amorphous Ga-Zn oxide (Ga:Zn = 5:1), Zn atom (neighbours O at 1.94, 1.98, 2.10, 2.10 and 2.36 Å; nearest metal Ga at 2.81 Å; 7.09 Å from the defect) at an O vacancy holding one H (charge 0; as H on metal; the missing O was bonded to 3 Ga; nearest metals Ga at 1.7 Å, Ga at 1.8 Å, Ga at 2.4 Å, Ga at 3.4 Å and Ga at 3.7 Å)
functional: HSE06 on r2SCAN geometries
remark: not checked against measurements; a learned potential made the glass; the isotropic part lacks core polarization; this form is never the stable one in HSE06
isotropic ⁶⁷Zn hyperfine coupling: 6.6 MHz
principal ⁶⁷Zn hyperfine value (smallest in size): 5.7 MHz
principal ⁶⁷Zn hyperfine value (middle in size): 5.9 MHz
principal ⁶⁷Zn hyperfine value (largest in size): 8.0 MHz

monoclinic ZrO₂, space group P21/c, doped with scandium (6.25% of cation sites) and containing 1.56% compensating oxygen vacancies, clamped to the polar phase's (001) plane at +3% biaxial strain, in its own lowest orientation, one quasi-random Zr30Sc2O63 cell
functional: r²SCAN
remark: not checked against measurements
shortest edge of the pseudocubic cell: 5.128 Å
middle edge of the pseudocubic cell: 5.223 Å
longest edge of the pseudocubic cell: 5.434 Å

the reaction Ru(acac)3* + O* → Ru(CH3C(O)CHC(CH2)O)(acac)2* + OH* on Ru(0001), acac: acetylacetonate
functional: rev-vdW-DF2
remark: this method puts whole depositions too far uphill; an adsorbed state has a lower form, perhaps behind a barrier; close to its periodic image, so may depend on the cell's size
reaction energy (each species adsorbed separately): -1.18 eV

α-cristobalite SiO2(101) with 4.9 Si-CH3 per nm², Xe atom (in FXe; bonded to F, and to C of the surface) of reacted XeF2 (split into CH3FXe (with CH3 from the slab, with no bond to the surface) and F (on Si)), coverage 0.61 per nm²
functional: r2SCAN+rVV10
remark: other products may be lower
bond length Xe-F: 2.17 Å
bond length Xe-C (to the surface): 2.22 Å
height above the adsorbate-free surface's top heavy atom: 2.3 Å

gaseous Co(C2H4), name: (ethylene)cobalt
functional: ωB97M-V without VV10//ωB97X-D3(BJ)
remark: a ground state's spin is unsure; spin-contaminated
dipole moment: 0.80 D

Ru interstitial in a-La₂Si₂O₇, mean over cells' lowest sites
functional: PBEsol on r2SCAN geometries
remark: not checked against measurements; a learned potential made the glass
transition level above valence band (+4/+3): 0.91 eV
transition level above valence band (+3/+2): 1.37 eV
transition level above valence band (+2/+1): 2.15 eV

CoCl* on Co/Si-terminated CoSi₂(110)
functional: r2SCAN+rVV10//rev-vdW-DF2
remark: the same calculation in rev-vdW-DF2 missed its lab check
formation energy (against Co(s), HCl(g) and H2(g)): -1.79 eV

AlN(101̄0) slab whose top Al atoms each carry one NH₂ and whose top N atoms each carry one H, reaction N-AlMeCl* + NH2 → N-AlCl(CH2)* + NH3 (hydrogen abstraction by a radical; following N-H* + AlMe2Cl → N-AlMeCl* + CH4; the grafted Al is bonded to one N and one NH2 of the surface), 0.93 nm² cell
functional: HSE06-D3(BJ)//r2SCAN+rVV10
remark: not checked against measurements
activation barrier (from the adsorbed state): 0.20 eV
transition-state energy (relative to the separated reactants): 0.00 eV
reverse barrier (from the adsorbed products): 0.74 eV
overall barrier (largest rise from any state to a later one, desorption included): 0.27 eV

monoclinic Ga₂O₃, Hᵢ–Oᵢ pair, in its lowest form at each charge
functional: HSE
remark: not checked against measurements
transition level above valence band (+1/-1): 2.55 eV
pressure coefficient of the transition level's height above the valence band (+1/-1): 16 meV/GPa
pressure coefficient of the transition level's depth below the conduction band (+1/-1): 30 meV/GPa

monoclinic Hf₀.₅Zr₀.₅O₂, space group P21/c, doped with barium (3.12% of cation sites) and containing 1.56% compensating oxygen vacancies, stress-free, one quasi-random Zr16Hf15BaO63 cell
functional: r2SCAN+rVV10
effective coordination number of Ba: 5.8
mean bond length of Ba: 2.547 Å
effective coordination number of Hf: 6.6
mean bond length of Hf: 2.125 Å
effective coordination number of Zr: 6.6
mean bond length of Zr: 2.140 Å

hydrogenated amorphous silicon carbide (SiC:H) with 42% H (modelled as Si40C44H60), reaction Si-H + H2 → Si-H + H2 of one molecule with one Si-H bond, at one 1.5 Å bond picked as typical, with the attacked Si bonded to 1 H and 3 C, and the leaving H to 1 Si
functional: PBE0-D3(BJ) on r2SCAN+rVV10 geometries
remark: the glass is a bond-switching model
calculated gap of the cell at Γ (before the molecule comes): 4.32 eV
calculated gap of the cell at Γ (with the molecule beside it, before it reacts): 4.31 eV
calculated gap of the cell at Γ (at the transition state): 4.33 eV
calculated gap of the cell at Γ (in the product): 4.32 eV

dissociation of adsorbed MoO(NH)Cl₄ into adsorbed MoO(NH)Cl₃ and Cl on Mo/N-terminated β-Mo₂N(001)
functional: harmonic transition-state theory on RPBE//rev-vdW-DF2
log10 of the forward rate constant in s⁻¹ (200 °C): 11.7
log10 of the forward rate constant in s⁻¹ (300 °C): 11.9
log10 of the forward rate constant in s⁻¹ (400 °C): 12.0
log10 of the backward rate constant in s⁻¹ (300 °C, per site at unit coverages): -14.5

the gas-phase protolysis TaCl5 + CH3CH(CH3)OH → Ta(CH3CH(CH3)O)Cl4 + HCl
functional: ωB97X-D3(BJ)
Ta-O distance (new bond in the first product): 1.82 Å
Ta-O Mayer bond order (new bond in the first product): 1.33
Hirshfeld charge on the Ta in the first product: 0.67 e
H-Cl distance (new bond in the second product): 1.28 Å
H-Cl Mayer bond order (new bond in the second product): 0.99

Si₂W, ledge along [33̄1] on the (110)-oriented surface, C11b structure, unreconstructed, one layer high, from the vicinal (3 2 -3) surface with terraces 5.7 Å wide, mean over the Si atoms with 9 neighbours within 3.13 Å
functional: GGA-PBEsol
outward displacement from the bulk site (normal to the vicinal surface): 0.14 Å
mean change in its bond lengths from the bulk: 0.9 %

carbon–selenium neutral-atom pair in isolation, lowest electronic state found, head-on collision, by centre-of-mass energy
functional: scalar-relativistic ωB97M-V
remark: not checked against measurements
distance of closest approach (at 1000 eV): 0.3759 Å
distance of closest approach (at 3000 eV): 0.2298 Å

amorphous indium gallium zinc oxide with an atomic ratio of In:Ga:Zn = 3:1:2, O atom (bonded to 2 In, 1 Ga and 1 Zn; 3.17 Å from the defect) at an O vacancy (charge 0; the missing O was bonded to 2 In and 1 Ga; nearest metals In at 1.7 Å, In at 1.9 Å, Ga at 2.3 Å, In at 3.3 Å and In at 3.7 Å)
functional: HSE06 on r2SCAN geometries
remark: such values missed their lab check; a learned potential made the glass; it may ionize in a larger cell; the sign means little, as η is near 1
quadrupole coupling C_Q of ¹⁷O: -4.82 MHz

chlorine–silver neutral-atom pair in isolation, lowest electronic state found, classical scattering by the repulsive part of the potential, by centre-of-mass energy
functional: scalar-relativistic LDA
remark: not checked against measurements
momentum-transfer cross section (at 100 eV): 3.77 Å²
momentum-transfer cross section (at 300 eV): 2.37 Å²
momentum-transfer cross section (at 1000 eV): 1.28 Å²
momentum-transfer cross section (at 3000 eV): 0.624 Å²

OH-terminated amorphous HfO₂ (6.7 OH nm⁻²), bis(cyclopentadienyl)dimethylhafnium adsorbed on a full inhibitor layer of butanethiol (bound by BuSH + OH* → C4H9S* + H2O; 3.3 per nm²), less one molecule per cell,, 1.19 nm² cell
functional: transition-state theory on HSE06-D3(BJ)//r2SCAN+rVV10
remark: not checked against measurements; one patch of a glass that a learned potential made; with estimated vibrations
Arrhenius activation energy of molecular desorption (250 °C): 0.80 eV
log10 of the rate constant of molecular desorption in s⁻¹ (150 °C): 8.2
log10 of the rate constant of molecular desorption in s⁻¹ (250 °C): 10.1
log10 of the rate constant of molecular desorption in s⁻¹ (350 °C): 11.3

elementary step CH₃NHCH* + * → CH₃NHC* + H* on Ni(111)
functional: r2SCAN+rVV10//rev-vdW-DF2
remark: not checked against measurements
reaction energy (each species adsorbed separately): -0.58 eV

splitting of chemisorbed AlClF into adsorbed AlCl and a fluorine adatom on Al-terminated RuAl(100)
functional: RPBE//rev-vdW-DF2
remark: this method puts whole depositions too far uphill
reaction energy (each species adsorbed separately): 0.22 eV

the reaction CH2N* → HCN* + H* on Ni/Si-terminated NiSi(010) (axes b < a < c)
functional: optB88-vdW//rev-vdW-DF2
remark: the same calculation in rev-vdW-DF2 missed its lab check
activation barrier from the adsorbed reactant: 1.07 eV

sublimation of 1/2 Mo₂O₂Cl₈(s) to MoCl₄O(g), molecular crystal, space group P-1, 1 formula unit per primitive cell
functional: rev-vdW-DF2
remark: this method missed its lab check on differences between like compounds; this functional's sublimation energies depend on the pseudopotentials
static sublimation energy (no vibrations): 75.0 kJ/mol
sublimation enthalpy at 298 K: 70.2 kJ/mol

the gas-phase ion-pair formation e⁻ + PhCF3 → C7H5F2⁺ (SMILES F[C](F)c1ccccc1) + F⁻ + e⁻, parent molecule: trifluoromethylbenzene
functional: ωB97M-V//ωB97X-D3(BJ)
remark: not checked against measurements
thermochemical threshold energy at 0 K: 8.63 eV

the gas-phase dissociation BH2(vinyl)⁻ → BH2⁻ + C2H3
functional: ωB97M-V//ωB97X-D3(BJ)
remark: not checked against measurements; a ground state's spin is unsure
dissociation energy at 0 K: 5.11 eV